Ir_4 adsorbed on pristine β-Si$_{3}$N$_{4}$(0001), lowest in energy among the flat-lying isomers by r2SCAN+rVV10 (remark: the surface is metastable, as it has a lower form) → d$_{min}$(Ir-Ir) in the cluster 2.36 Å, min. distance to a surface nitrogen atom 1.96 Å, Bader net charge on the supported cluster (positive = electron-deficient) -0.93 e, net spin magnetisation of the cluster by Hirshfeld partitioning 1.7 Bohr magnetons, adhesion energy from a single-point free-cluster reference at the supported geometry (positive if bound) 14.12 eV
a 4-atom Ir cluster on α-cristobalite SiO2(101) with 4.9 NH2 per nm², lowest heaped or upright form by r2SCAN+rVV10 (remark: may include a change of the surface itself; the surface is metastable, as it has a lower form) → d$_{min}$(Ir-Ir) in the cluster 2.29 Å, min. distance to a surface nitrogen atom 2.15 Å, Bader net charge on the supported cluster (positive = electron-deficient) -0.25 e, net spin magnetisation of the cluster by Hirshfeld partitioning 2.0 Bohr magnetons, adhesion energy from a single-point free-cluster reference at the supported geometry (positive if bound) 3.03 eV
a 5-atom Ir cluster on monolayer MoTe2, lowest flat-lying form by r2SCAN+rVV10 (remark: the flat form isn't level) → d$_{min}$(Ir-Ir) in the cluster 2.45 Å, min. distance to a surface tellurium atom 2.46 Å, Bader net charge on the supported cluster (positive = electron-deficient) -1.35 e, net spin magnetisation of the cluster by Hirshfeld partitioning 2.9 Bohr magnetons, adhesion energy from a single-point free-cluster reference at the supported geometry (positive if bound) 7.04 eV